Simulation summary

hydroxylated monoclinic HfO2(001), with 7.6 bridging OH per nm², then modified (OH replaced by Cl: 5.7 per nm²), recoil ejection of HfCl from the surface, kick along the outward normal to the group HfCl as a whole with ligands that it shared with its neighbours, which has 4 Hf-O, 1 Hf-Cl and 1 Cl-Hf bonds to the surface and whose Hf lies 2.52 Å below the highest atom, 1.06 nm² cell at 0 K
functional: r²SCAN molecular dynamics
remark: not checked against measurements; may be off, as the trajectory didn't conserve energy well
outward E$_{kin}$ of HfCl$_{2}$O after escape (estimate for 13.77 eV recoil): 0.19 eV